DFT results

Q: What does DFT-r2SCAN give for ScFe$_4$Zn (space group F-43m)?
A: The closest Fe–Fe contact distance is 2.44 Å, the NN Fe–Zn separation is 2.87 Å and the NN Sc–Fe separation is 2.87 Å.

Task: estimate the DFT-r2SCAN result for Sr5V2N6 (space group C2/c).
Answer: NN V–N separation 1.80 Å and NN Sr–N separation 2.51 Å

Task: estimate the DFT-r2SCAN result for HoPt (space group Pnma).
Answer: NN Ho–Pt separation 2.84 Å

Q: What does r2SCAN+rVV10 give for C$_2$H$_8$I$_6$N$_4$S$_2$ (space group C2/c)?
A: The NN H–N separation is 1.01 Å, the NN C–N separation is 1.32 Å, the NN C–S separation is 1.73 Å, the NN S–I separation is 2.55 Å, the NN H–I separation is 2.71 Å and the closest I–I contact distance is 2.80 Å.

Task: estimate the r2SCAN+U+rVV10 result for CoSb2F12 (space group P-1).
Answer: NN Sb–F separation 1.85 Å and NN Co–F separation 2.04 Å

Q: What does r2SCAN+rVV10 give for C$_8$H$_{10}$N$_4$O$_5$ (space group P-1)?
A: The NN H–N separation is 1.01 Å, the NN C–H separation is 1.08 Å, the NN C–O separation is 1.23 Å, the NN O–N separation is 1.25 Å, the NN C–N separation is 1.33 Å and the closest C–C contact distance is 1.38 Å.

Task: estimate the DFT-r2SCAN result for LaMgFe$_4$ (space group F-43m).
Answer: closest Fe–Fe contact distance 2.53 Å, NN Mg–Fe separation 3.02 Å and NN La–Fe separation 3.04 Å

Q: What does DFT-r2SCAN give for Sc$_2$Mg$_8$Ag (space group P4/mmm)?
A: The NN Mg–Ag separation is 2.82 Å, the closest Mg–Mg contact distance is 3.00 Å and the NN Sc–Mg separation is 3.11 Å.

Q: What does DFT-r2SCAN give for Cu$_6$CmO$_8$Cl (space group Fm-3m)?
A: The NN Cu–O separation is 1.92 Å, the d$_{NN}$(Cm–O) is 2.33 Å and the NN Cu–Cl separation is 3.27 Å.

Task: estimate the DFT-r2SCAN result for MgPd$_3$B (space group Cm).
Answer: NN Pd–B separation 2.05 Å and NN Mg–Pd separation 2.61 Å

Task: estimate the r2SCAN+rVV10 result for Cs$_2$Na$_2$NpSe$_4$ (space group C2/m).
Answer: NN Na–Se separation 2.74 Å, NN Np–Se separation 2.85 Å and NN Cs–Se separation 3.59 Å

Task: estimate the DFT-r2SCAN result for MnAu$_{12}$Al$_6$ (space group R-3).
Answer: NN Au–Al separation 2.56 Å and NN Mn–Au separation 2.75 Å

Q: What does DFT-r2SCAN give for Y$_6$Ni$_2$Rh (space group Immm)?
A: The closest Ni–Ni contact distance is 2.21 Å, the NN Y–Ni separation is 2.68 Å and the NN Y–Rh separation is 2.87 Å.

Q: What does DFT-r2SCAN give for CaPdIn (space group Pnma)?
A: The NN Pd–In separation is 2.78 Å and the NN Ca–Pd separation is 3.10 Å.

Task: estimate the DFT-r2SCAN result for Cs3K2ScF9 (space group P-3m1).
Answer: NN Sc–F separation 2.02 Å, NN K–F separation 2.51 Å and NN Cs–F separation 3.26 Å

Task: estimate the DFT-r2SCAN result for Tm$_3$CuO$_6$ (space group P-1).
Answer: NN Cu–O separation 1.83 Å and NN Tm–O separation 2.16 Å